crystal & system & theory & remark & result \\
\hline
Ga substituting for one Si atom at a depth of 4.5 Å in Mo/Si-terminated tetragonal MoSi$_2$(110) & - & rev-vdW-DF2 & - & height of Ga relative to the top atomic plane of the clean surface -4.54 Å; displacement Δr of Ga from its nominal lattice site 0.03 Å; Ga–Si NN distance 2.61 Å; Ga–Mo NN distance 2.65 Å; partial charge on Ga from Bader analysis 0.10 e; maximal displacement magnitude among host atoms 0.07 Å \\
Ga in place of one Si atom 5.6 Å below the Si-terminated ZrSi2(021) surface & axes c < a < b & rev-vdW-DF2 & - & height of Ga relative to the top atomic plane of the clean surface -5.63 Å; displacement Δr of Ga from its nominal lattice site 0.12 Å; Ga–Si NN distance 2.46 Å; Ga–Zr NN distance 2.73 Å; partial charge on Ga from Bader analysis -0.60 e; maximal displacement magnitude among host atoms 0.07 Å \\
one gallium atom incorporated on the silicon sublattice of ScSi at 2.1 Å below the scandium-terminated (010) face & in the c < a < b setting & rev-vdW-DF2 & run without spin, though it may be magnetic & height of Ga relative to the top atomic plane of the clean surface -2.08 Å; displacement Δr of Ga from its nominal lattice site 0.01 Å; Ga–Si NN distance 2.52 Å; Ga–Sc NN distance 2.76 Å; partial charge on Ga from Bader analysis -1.16 e; maximal displacement magnitude among host atoms 0.03 Å \\